Computed values

| compound | symmetry | functional | remark | result |
|---|---|---|---|---|
| MoAlGa6In8F32 | P2/m, #10 | r2SCANh | the magnetic order is undecided | largest atomic moment 1.71 μB; magnetisation 0.05 T |
| Pt3Ni2 | P4/m, #83 | r²SCAN | - | density 17.12 g/cm³; energy above competing phases 37 meV/atom; cohesive energy 5.37 eV/atom; states at Fermi level 1.15 per eV per atom |
| Sn3O4 | P2_1/c, #14 | HSE | - | calculated least direct gap 2.76 eV |
| SeS2 | C2, #5 | r2SCAN+rVV10 | - | energy of formation 0.05 eV per atom |
| AlAu8Ag2(31-1) slab | C2/m, #12 | RPBE | perhaps lowered by a distortion | surface energy 0.57 J/m² |
| Ba3(AsO4)2 | R-3m | HSE06 with spin-orbit coupling where it matters, at 300 K | - | density-of-states mass of the electrons in HSE06 0.40 mₑ |
| InPb5Cs6Br18(01-2) slab | P-1, #2 | r2SCAN+rVV10 | perhaps lowered by a distortion | surface energy 0.23 J/m² |
| Be2ZnMgSe4 | Pc, #7 | r2SCAN+rVV10 | - | net moment 0.00 μB per atom |